At the r2SCAN level, Ru2GeSi (P4/mmm) shows a reflectance (450 nm) of 47 %, a reflectance (550 nm) of 43 %, a reflectance (633 nm) of 44 % and a reflectance (650 nm) of 44 %. According to r2SCAN, Al1 Ru1 Ti6 (C2/m) has a unscreened plasma energy of free electrons of 2.50 eV, a least unscreened plasma energy over polarisations of 2.23 eV, a lowest plasmon of 16.41 eV, a sunlight absorbed by an opaque piece of 41 %, a daylight through a 10 nm film of 18 % and a width of hyperbolic range of 0.00 eV. According to r²SCAN+U, neltnerite (CaMn6SiO12) has a shear modulus of 62.7 GPa, a Young's modulus of 169 GPa, a Poisson ratio of 0.34, a density of 4.59 g/cm³, a hydrostatic bulk modulus of 180 GPa and a universal anisotropy index of 0.43. Measurements on it find a density of 4.65 g/cm³ (neltnerite, X-ray cell). According to r2SCAN, AuSn2 (Pbca) has a states at the Fermi level per eV per atom of its element (Au 5d) of 0.063, a states at the Fermi level per eV per atom of its element (Sn 5s) of 0.051 and a states at the Fermi level per eV per atom of its element (Sn 5p) of 0.37.